Simulation summary

## sodalite-type Mg$_4$P$_6$N$_{12}$S, electrons in the conduction band
HSE06+SOC results
highest power factor over relaxation time (300 K): 2.8 ×10¹⁰ W/(m K² s)
highest power factor over relaxation time (600 K): 7.6 ×10¹⁰ W/(m K² s)
highest power factor over relaxation time (900 K): 15 ×10¹⁰ W/(m K² s)